We ran DFT-r2SCAN on Mg5O6Zn (Amm2, No. 38) and found that its lattice constant a is 4.211 Å, its lattice parameter b is 3.484 Å, its cell length c is 18.07 Å, its ρ is 3.543 g/cm3 and its mean nearest-neighbour (NN) spacing is 2.006 Å.

We ran MACE-MPA-0 (machine-learned potential) on ordered Hf0.5Ti0.5OS (Cmmm, No. 65) and found that its wavenumber of the lowest-lying optical phonon at the Brillouin zone centre (negative if imaginary) is -237.3 1/cm.

We ran PW91 on Zr3SiO8 (P-4m2) (remark: doubtful: it includes the strain energy of another functional's geometry) and found that its formation energy from the elements is -3.10 eV/atom.

We ran PET-OMat-S (machine-learned potential) on LiTl2Bi3Se6 (C2/m) and found that its mean atomic volume is 28.9 Å^3/atom.

We ran SevenNet-0 (machine-learned potential) on Br6K3La (Fm-3m, No. 225) and found that its formation energy from the elements is -1.91 eV/atom.

We ran DFT-PBE on BrNNa4 (P-6m2, No. 187) (with the lattice vectors of Na4NCl) and found that its mean nearest-neighbour (NN) spacing is 2.589 Å and its average distance from the Br site to its 3 nearest neighbors is 2.509 Å.

We ran PBE+U on O9Sr3V2W (P63/mmc, No. 194) and found that its mean atomic volume is 13.2 Å^3/atom.

We ran PBE+D3(BJ) on InB3N3Sb (Pmm2) (at 2 GPa) and found that its largest In–ligand distance in the first coordination shell is 2.248 Å and its change in cell volume is -10.27 %.